- In1 Sb1 Se2 Te1 (R3m): PBEsol+D3(BJ) formation energy from the elements -0.28 eV atom⁻¹
- F12 Hf1 Sn1 Tl4 (P-3m1): DFT (LDA) formation energy from the elements -2.71 eV atom⁻¹
- Mo1 O4 W1 (P-421m): DFT-PBEsol (remark: doubtful: it includes the strain energy of another functional's geometry) formation energy from the elements -2.01 eV atom⁻¹
- Ni7PbO12 (R-3): PBE+U formation energy from the elements -0.96 eV atom⁻¹
- C3 Si5 (Cm): r2SCAN+rVV10 (remark: doubtful: it includes the strain energy of another functional's geometry) formation energy from the elements 0.51 eV atom⁻¹
- Au10CdSn (C2): DFT (r2SCAN) (remark: doubtful: it includes the strain energy of another functional's geometry) formation energy from the elements -0.05 eV atom⁻¹
- SnPb3S4 (Pm-3m): DFT-PBEsol formation energy from the elements -0.52 eV atom⁻¹
- Ge1 O8 Ti3 (P2): revPBE (remark: doubtful: it includes the strain energy of another functional's geometry) formation energy from the elements -2.47 eV atom⁻¹